Relaxed structures from a DFT study of the gas-phase protolysis Al(C2H5)(CH3O)2 + CH3OH → Al(CH3O)3 + C2H6

They can include metastable forms and fragments. Learned potentials proposed many of the starting structures.

The reactants' complex (1 Al, 5 C, 15 H and 3 O atoms, singlet), relaxed in ωB97X-D3(BJ):
24
pbc="F F F"
Al -0.376 0.032 0.074
C -0.956 -0.612 1.822
H -1.671 0.111 2.256
H -1.538 -1.544 1.696
C 0.209 -0.844 2.798
H 0.789 0.08 2.962
H -0.124 -1.197 3.79
H 0.918 -1.595 2.411
C -1.522 0.716 -2.405
H -1.461 0.029 -3.272
H -2.452 1.302 -2.522
H -0.672 1.424 -2.476
O -1.531 0.004 -1.199
C 0.909 2.468 0.725
H 1.96 2.776 0.876
H 0.444 2.38 1.727
H 0.396 3.29 0.19
O 0.851 1.268 0.003
C 0.815 -1.935 -1.824
H 1.652 -2.634 -1.97
H 0.731 -1.247 -2.677
H -0.125 -2.489 -1.719
O 1.008 -1.206 -0.598
H 1.748 -0.578 -0.669
